Calculated properties

| formula | case | functional | remark | result |
|---|---|---|---|---|
| bare tungsten(110) | reaction [C4H9S]* + Mo(NMe2)4 → NMe2* + [C4H9S]Mo(NMe2)3 (Mo(NMe2)4 = tetrakis(dimethylamido)molybdenum) at a full inhibitor layer of butanethiol (bound by BuSH → C4H9S* + ½ H2; 6.1 per nm²), slab cell with a surface area of 1.48 nm² | r²SCAN+rVV10 | not checked against measurements; a structure isn't fully relaxed; an inhibitor lifts off the surface, over an unknown barrier; from a constrained structure, not a true saddle; its electronic state is in doubt | apparent barrier (transition state vs. separated reactants) 7.54 eV; activation energy from the adsorbed state 8.00 eV |
| amorphous Si<sub>3</sub>N<sub>4</sub> with 4.3 NH<sub>2</sub> and 4.3 NH per 100 Å² of surface | reaction Ru(tmm)(CO)3 → Ru(tmm)(CO)2* + CO (Ru(tmm)(CO)3 = tricarbonyl(trimethylenemethane)ruthenium) at a full inhibitor layer of 1,2-ethanedithiol (bound by ethanedithiol + NH2* → C2H5S2* + NH3; 3.4 per nm²), less one molecule per cell,, slab cell with a surface area of 1.16 nm² | r²SCAN+rVV10 | not checked against measurements; an unconfirmed saddle; its edge-sharing tetrahedra may be unusually reactive; one patch of a glass that a learned potential made; the reference layer relaxed to a lower form; the slab has a lower form | apparent barrier (transition state vs. separated reactants) 1.37 eV; ΔE<sub>TS</sub> = E<sub>TS</sub>(with inhibitor) − E<sub>TS</sub>(without inhibitor), best site on each surface 0.45 eV |
| bare molybdenum(110) | reaction HfCp2Me2 → C12H15Hf* + H* (by C-H scission; HfCp2Me2 = bis(cyclopentadienyl)dimethylhafnium), slab cell with a surface area of 1.12 nm² | rev-vdW-DF2//r²SCAN+rVV10 | r2SCAN+rVV10 missed its lab check on barriers; a lower path may exist; other bonds change too; the saddle may be that of another motion | apparent barrier (transition state vs. separated reactants) -0.87 eV |
| disordered RuO<sub>2</sub> layer on Ru(0001), with 3.8 OH per nm² (a model of ruthenium's native oxide) | MoCl5 adsorbed on a full inhibitor layer of acetylacetone (enol) (bound by Hacac + OH* → C5H7O2* + H2O; 2.5 per nm²), slab cell with a surface area of 1.57 nm² | r²SCAN+rVV10 | not checked against measurements; includes a rearrangement of the surface; one patch of a glass that a learned potential made | E<sub>ads</sub> of the molecule (negative = bound) -1.67 eV |
| bare ruthenium(0001) | tricarbonyl(trimethylenemethane)ruthenium adsorbed on a full inhibitor layer of CF3C2H4SH (bound by CF3C2H4SH → C3H4SF3* + ½ H2; 5.7 per nm²), less one molecule per cell,, 1.57 nm² slab cell, gas phase at 10 Pa | transition-state theory on r²SCAN+rVV10 | not checked against measurements; the reference layer relaxed to a lower form; with estimated vibrations | log10 θ<sub>eq</sub> of the intact molecule at 250 °C, neglecting reactions -7.7 |
| bare Ru(0001) as against amorphous HfO<sub>2</sub> with 6.7 × 10¹⁴ OH/cm² | initial uptake of tetraisopropoxohafnium with no inhibitor, 10 Pa precursor partial pressure | transition-state theory on rev-vdW-DF2//r²SCAN+rVV10 (no better than guessing on published processes) | this method missed its lab check on sticking probabilities; first steps on ideal surfaces, not a film's selectivity; one patch of a glass that a learned potential made; this approach missed its lab check on selectivity; uptake on HfO2 may be too high; uptake on Ru(0001) may be too high | log10 of the ratio of the uptake rate on Ru(0001) to that on HfO<sub>2</sub> at 150 °C 0.0; log10 of the ratio of the uptake rate on Ru(0001) to that on HfO<sub>2</sub> at 250 °C 0.0; log10 of the ratio of the uptake rate on Ru(0001) to that on HfO<sub>2</sub> at 350 °C 0.0 |
| H-capped silicon (100)-(2×1) surface, one H on each atom of the dimers | bis(acetylacetonato)dioxomolybdenum adsorbed, slab cell with a surface area of 2.36 nm² | rev-vdW-DF2//r²SCAN+rVV10 | not checked against measurements | E<sub>ads</sub> of the molecule (negative = bound) -0.76 eV |
| amorphous WO3 with 4.1 OH per nm² (a model of tungsten's native oxide) versus amorphous SiO2 with 4.1 OH per nm² | initial uptake of (2,4-dimethylpentadienyl)(ethylcyclopentadienyl)ruthenium with no inhibitor, precursor at 10 Pa | transition-state theory on rev-vdW-DF2//r²SCAN+rVV10 (no better than guessing on published processes) | this method missed its lab check on sticking probabilities; first steps on ideal surfaces, not a film's selectivity; one patch of a glass that a learned potential made; the limits are for a further step that takes 1 s or no time; the slab has a lower form; this approach missed its lab check on selectivity; uptake on SiO2 is rough | lower-bound estimate of the decadic logarithm of the uptake-rate ratio of oxidised W to SiO<sub>2</sub> at 150 °C -1.7; log10 of the oxidized-W/SiO<sub>2</sub> uptake rate ratio, upper limit, at 150 °C 7.7 |
| amorphous Al<sub>2</sub>O<sub>3</sub>, 7.2 OH per nm², after the RuCp2 reaction O-H* + RuCp2 → O-Ru(C<sub>5</sub>H<sub>5</sub>)* + CpH | H2 adsorbed, slab cell with a surface area of 1.11 nm² | HSE06-D3(BJ)//r²SCAN+rVV10 | not checked against measurements; a bond of the adsorbed molecule is much longer than in the gas; one patch of a glass that a learned potential made; the slab has a lower form | E<sub>ads</sub> of the molecule (negative = bound) -0.18 eV |
| clean distorted cubic-phase TaN(100) | reaction MoO2Cl2 → MoO2Cl* + Cl* at a full inhibitor layer of pyridine (bound by pyridine → C5H4N* + ½ H2; 5.2 per nm²), less one molecule per cell,, 1.54 nm² slab cell, gas phase at 10 Pa | transition-state theory on rev-vdW-DF2//r²SCAN+rVV10 | not checked against measurements; a lower path may exist; from a constrained structure, not a true saddle; its electronic state is in doubt; the ideal slab's distortion is peculiar to this cell; the top may be a constrained point on the way into the layer; with estimated vibrations | Arrhenius activation energy E<sub>a</sub> with the adsorbed state as initial state, T = 400 °C 2.32 eV; log10 of the forward rate constant from the adsorbed state (s⁻¹) at 400 °C -1.9; log10 of the reverse rate constant in s⁻¹ at 400 °C 1.6; lg(r<sub>f</sub> / s⁻¹) per site, reverse reaction excluded, T = 400 °C -1.9 |
| H/O/TiN(111) with a full O layer on the next-layer N sites and an H:O ratio of 1:3, H sitting on O | reaction Ru(PhEt)(Et-chd) → Ru(PhEt)* + Et-chd (with further changes of bonds; Ru(PhEt)(Et-chd) = (1-ethyl-1,4-cyclohexadiene)(ethylbenzene)ruthenium), 0.93 nm² slab cell, gas phase at 10 Pa | transition-state theory on optB88-vdW//r²SCAN+rVV10 | r2SCAN+rVV10 missed its lab check on sticking probabilities; from a constrained structure, not a true saddle; with estimated vibrations | log10 of the fraction of impinging molecules that react at 250 °C -6.6 |
| bare copper(111) | reaction Ru(acac)3 → C15H20O6Ru* + H* (by C-H scission; Ru(acac)3 = tris(acetylacetonato)ruthenium), 1.48 nm² slab cell, gas phase at 10 Pa | transition-state theory on r²SCAN+rVV10 | this method missed its lab check on sticking probabilities; a lower, reacted state exists; with estimated vibrations | Arrhenius activation energy E<sub>a</sub> with the adsorbed state as initial state, T = 250 °C 0.70 eV; log10 of the frequency factor for reaction of the adsorbed molecule in s⁻¹ at 250 °C 12.6; log10 of the forward rate constant from the adsorbed state (s⁻¹) at 250 °C 5.9; log10 of the reverse rate constant in s⁻¹ at 250 °C 2.4; log10 of the fraction of impinging molecules that react at 250 °C -3.9 |
| amorphous HfO2 with 6.7 OH per nm² | butylsilane adsorbed, 1.19 nm² cell | r²SCAN+rVV10 | not checked against measurements; one patch of a glass that a learned potential made | E<sub>ads</sub> of the molecule (negative = bound) -0.85 eV |
| methylated a-SiO<sub>2</sub> slab modeling SiOCH, bearing 2.8 Si-CH<sub>3</sub> groups and 1.4 OH groups per nm² | reaction O-[C3H9Si]* + Cu(hfac)2 → O-Cu(hfac)* + [C3H9Si]hfac (Cu(hfac)2 = bis(hexafluoroacetylacetonato)copper) at a full inhibitor layer of (dimethylamino)trimethylsilane (bound by SiMe3(NMe2) + H* → SiC3H9* + C2H7N; 0.7 per nm²), 1.45 nm² slab cell, gas phase at 10 Pa | transition-state theory on rev-vdW-DF2//r²SCAN+rVV10 | not checked against measurements; an unconfirmed saddle; crowded by its periodic images; one patch of a glass that a learned potential made; the slab may have a lower form; with estimated vibrations | log10 of the forward rate constant from the adsorbed state (s⁻¹) at 250 °C -6.7 |
| bare cobalt(0001) | H2O adsorbed on a full inhibitor layer of ethanol (bound by EtOH → C2H5O* + ½ H2; 5.4 per nm²), slab cell with a surface area of 1.47 nm² | r²SCAN+rVV10 | includes a rearrangement of the surface | shortest adsorbate–surface O–Co distance (O of the adsorbate, Co of the surface) 2.12 angstrom; shortest adsorbate–surface H–O distance (H of the adsorbate, O of the surface) 1.47 angstrom; percentage elongation of the most stretched O-H bond of the adsorbate 7 %; Bader net charge of the adsorbate 0.00 e |
| bare iridium(111) | reaction SiC5H14N* → SiC4H12N* + CH* + H* at a full inhibitor layer of (dimethylamino)trimethylsilane (bound by SiMe3(NMe2) → SiC5H14N* + ½ H2; 1.9 per nm²), slab cell with a surface area of 1.59 nm² | RPBE//r²SCAN+rVV10 | r2SCAN+rVV10 missed its lab check on layers' densities and losses; other bonds change too; the products may lie far above their lowest places | E<sub>rxn</sub>, adsorbed final state -0.66 eV |